Computed values

formula; theory; remark; terrace diffusion hop rate per path at 25 °C [s⁻¹]; terrace diffusion hop rate per path at 100 °C [s⁻¹]; terrace diffusion hop rate per path at 250 °C [s⁻¹]; terrace diffusion hop rate per path at 400 °C [s⁻¹]
a single Mn adatom at a close-packed step of Cu(100); transition-state theory on RPBE with r²SCAN+rVV10's prefactor; the same calculation in r2SCAN+rVV10 missed its lab check on barriers; 240000; 6.6e+06; 2.9e+08; 2.3e+09